According to r2SCAN meta-GGA, LaLuO3 [#148] has a largest ωLO among the polar modes of 575 cm^-1.

According to r²SCAN and HSE06, PtRhF6 [#2] has a largest ωLO among the polar modes of 622 cm^-1.

At the r²SCAN and r²SCAN+rVV10 level, HgAl2Te4 [I-4] shows a largest ωLO among the polar modes of 338 cm^-1.

At the r²SCAN and HSE06 level, CuF3 [#204] shows a largest ωLO among the polar modes of 655 cm^-1.